Simulation summary

Crystal & Symmetry & Case & expt. & Functional & Remark & Theoretical band gap E_g [eV] \\
\hline
YZrNO2 & I212121, #24 & P = 4 GPa & - & DD-PBE0 & - & 3.51 \\
CF3I & Cmce, #64 & P = 1.5 GPa & - & HSE06+D3(BJ) & - & 4.43 \\
Mo7Ru & Im-3m, #229 & - & - & DFT-PBEsol & - & 0.00 \\
Cu2ZnSiSe4 (copper zinc silicon selenide) & Pmn21, #31 & P = 1.5 GPa & Cu2ZnSiSe4 (wurtz-stannite, Pmn21) at ambient pressure: band gap = 2.2 eV (indirect, E parallel to c, extrapolated to 0 K) & HSE12 & - & 2.16 \\
MgSn4Se5 & R-3m, #166 & - & - & DFT-HSE06 & - & 0.00 \\
InAlSb2 & P3m1, #156 & - & - & evGW0@r2SCAN & - & 1.29 \\
FeCo2Ru5 & Cmmm & on the lattice of FeCo2Ni5 & - & DFT-HSE06 & - & 0.00 \\
Eu3HgSTe3 & R3m, #160 & +3% (11-20) biaxial strain & - & DFT-HSE06 & - & 0.00 \\
NiGe (nickel germanide) & C2/m, #12 & - & - & HISS & - & 0.00 \\
Sc4TiAsTe2 & P2/m, #10 & - & - & DFT-HSE06 & not the ground state & 0.00 \\
LaAg2O4 & I41/a, #88 & -1.5% (001) biaxial strain & - & DFT-HSE06 & - & 0.00 \\
C15Bi2O15W3 & P-1 & at 1.5 GPa & - & vdW-DF3-opt2 & doubtful: the cell isn't fully relaxed & 1.95 \\